First-principles data

According to HSE06 hybrid DFT, Zn6Ag3Au2(100) surface (C2/m) (slab thickness = 12.5 Å) has a workfunction of 4.37 eV.
At the HSE06 hybrid DFT level, AuMgBa2(11-20) surface (R3m) (slab thickness = 4.7 Å) shows a workfunction of 2.50 eV.